When NaH2PO4·2H2O in P212121 is calculated with hybrid DFT (HSE06), the computed least direct gap is 7.24 eV and the computed band gap with spin-orbit coupling is 7.24 eV. We ran hybrid DFT (HSE06) on SmNaCs2Br6 in Fm-3m (remark: 4f levels left out) and found that its computed least direct gap is 5.37 eV. When FeKCl2F in P4/mmm is calculated with hybrid DFT (HSE06), the computed least direct gap is 4.26 eV. When BeLuTlF6 in P21/m is calculated with hybrid DFT (HSE06), the computed least direct gap is 6.81 eV, the computed band gap with spin-orbit coupling is 6.31 eV and the computed least direct gap with spin-orbit coupling is 6.47 eV. We ran r2SCAN+rVV10 on CsKPo in P4/nmm and found that its computed least direct gap is 1.92 eV and its computed band gap with spin-orbit coupling is 1.33 eV. We ran hybrid DFT (HSE06) on NiSeO4·H2O in C2/c and found that its computed least direct gap is 5.08 eV. When CoRb3O4 in Imm2 is calculated with hybrid DFT (HSE06), the computed least direct gap is 3.02 eV and the computed band gap with spin-orbit coupling is 3.02 eV. When (H3O)Br·H2O in P21/c is calculated with hybrid DFT (HSE06), the computed least direct gap is 5.72 eV and the computed band gap with spin-orbit coupling is 5.65 eV. When P2N7H12Br in P-1 is calculated with hybrid DFT (HSE06), the computed least direct gap is 6.00 eV and the computed band gap with spin-orbit coupling is 5.98 eV. We ran hybrid DFT (HSE06) on Ba2Bi2O7 in Imma and found that its computed least direct gap is 1.69 eV, its computed band gap with spin-orbit coupling is 1.46 eV and its computed least direct gap with spin-orbit coupling is 1.71 eV. We ran GW (G₀W₀@r2SCAN) on Ni3Sb4O6F6 in I-43m and found that its computed least direct gap is 3.54 eV, its computed band gap with spin-orbit coupling is 3.51 eV, its quasiparticle weight at valence top is 0.69 and its quasiparticle weight at conduction bottom is 0.82. When CdCa2O3 in Immm is calculated with hybrid DFT (HSE06), the computed least direct gap is 4.10 eV and the computed band gap with spin-orbit coupling is 3.56 eV.